MnPd2In in Fm-3m, (110) surface, 8.9 Å film by AM05 (remark: doubtful: it includes the strain energy of another functional's geometry) => surface energy per unit area 1.4 J/m^2
BaCd2 in Imma, (110) surface, 8.8 Å film by r²SCAN => surface energy per unit area 0.6 J/m^2
orthorhombic Rb2PdSSe(100) surface in Imm2, orthorhombic, thickness t = 7.4 Å by r²SCAN => surface energy per unit area 0.7 J/m^2
Hf2RuPdBi2 in I-42d, (010) surface, 4.5 Å film by HSE06 (remark: doubtful: it includes the strain energy of another functional's geometry) => surface energy per unit area 1.3 J/m^2
orthorhombic scandium zirconium nitride (Sc2ZrN3) in Immm, orthorhombic, (001) facet, thickness t = 4.8 Å by HSE06 (remark: doubtful: it includes the strain energy of another functional's geometry) => surface energy per unit area 3.0 J/m^2
orthorhombic CsCNSe(010) surface in Pnma, orthorhombic, thickness t = 6.3 Å by r²SCAN => surface energy per unit area 0.1 J/m^2
orthorhombic strontium silver aluminum silicide (SrAgAl2Si) in Imm2, orthorhombic, (010) facet, thickness t = 10.9 Å by LDA (remark: doubtful: it includes the strain energy of another functional's geometry) => surface energy per unit area 1.1 J/m^2
La2Ir in P-3m1, (10-10) surface, 7.3 Å film by r²SCAN+SOC => surface energy per unit area 0.9 J/m^2
monoclinic copper bismuth oxide (CuBi3O6) in P2/m, monoclinic, (110) facet, thickness t = 9.5 Å by r²SCAN => surface energy per unit area 0.5 J/m^2
hexagonal CmCl3(0001) surface in P63/m, hexagonal, thickness t = 8.2 Å by r²SCAN => surface energy per unit area 0.4 J/m^2
tetragonal KHBr2(100) surface in I4/mcm, tetragonal, thickness t = 10.9 Å by r²SCAN => surface energy per unit area 0.1 J/m^2
trigonal FeCo4Ni intermetallic in P3m1, trigonal, (11-20) facet, thickness t = 3.7 Å by r²SCAN (remark: doubtful: the cells may differ in a second way, such as a distortion that only some of them made, so their differences needn't come from the stated change) => surface energy per unit area 2.5 J/m^2